Solute Ir atoms in OsAl [Pm-3m] (chemical potentials bounded by the elemental phases or spontaneous vacancy formation, competing compounds not considered) was studied in PBEsol on r2SCAN geometries (remark: the same calculation in r2SCAN missed its lab check; this route is in doubt), where its equilibrium E_a for Os-vacancy-assisted diffusion from the ground-state site, Os-rich equals 4.41 eV, its activation energy for Al-vacancy-mediated diffusion at equilibrium under Os-rich conditions, referenced to the most stable site equals 8.42 eV, its activation energy for Os-vacancy-mediated diffusion at equilibrium under Al-rich conditions, referenced to the most stable site equals 3.71 eV and its equilibrium E_a for Al-vacancy-assisted diffusion from the ground-state site, Al-rich equals 10.54 eV.